non-crystalline Al2O3 with 7.2 surface OH groups per square nanometer, reaction O-[C4H12NSi]* + Hf(NMe2)4 → O-Hf(NMe2)3* + [C4H12NSi]NMe2 (Hf(NMe2)4 = tetrakis(dimethylamido)hafnium) at a full inhibitor layer of bis(dimethylamino)dimethylsilane (bound by SiMe2(NMe2)2 + H* → SiC4H12N* + C2H7N; 1.8 per nm²), cell footprint 1.11 nm², gas pressure set to 10 Pa / transition-state theory on rev-vdW-DF2//r²SCAN+rVV10 (remark: not checked against measurements; from a constrained structure, not a true saddle; one patch of a glass that a learned potential made; the slab has a lower form; with estimated vibrations) / log k (base 10, k in s⁻¹) for the surface reaction from the adsorbed state at 250 °C: -13.7
non-crystalline SiO2 with 4.1 surface OH groups per square nanometer, reaction MoF6 → MoF5* + F* at a full inhibitor layer of bis(dimethylamino)dimethylsilane (bound by SiMe2(NMe2)2 + H* → SiC4H12N* + C2H7N; 2.1 per nm²), less one molecule per cell,, cell footprint 1.45 nm², gas pressure set to 10 Pa / transition-state theory on HSE06-D3(BJ)//r²SCAN+rVV10 (remark: not checked against measurements; its electronic state is in doubt; one patch of a glass that a learned potential made; the reference layer relaxed to a lower form; the slab has a lower form; with estimated vibrations) / log k (base 10, k in s⁻¹) for the surface reaction from the adsorbed state at 400 °C: -2.0